{"formula": "zinc-blende aluminum arsenide", "sg": "F-43m, #216", "case": "(110) facet, 10.0 Å film", "xc": "HSE06@PBE", "ionization potential (IP) [eV]": 5.7, "experiment": "AlAs (F-43m): ionisation energy 6 eV"}
{"formula": "Ti2N2O", "sg": "Cmc21", "case": "(110) surface, 5.1 Å film", "xc": "DFT (PBE)", "ionization potential (IP) [eV]": 4.8}
{"formula": "hexagonal TiSSe", "sg": "P63mc, #186", "case": "2D slab, 2 layers", "xc": "DFT (r2SCAN)", "remark": "doubtful", "ionization potential (IP) [eV]": 6.5}
{"formula": "cubic NiP2", "sg": "Pa-3", "case": "(001) surface, 13.5 Å film", "xc": "DFT (r2SCAN)", "ionization potential (IP) [eV]": 5.0}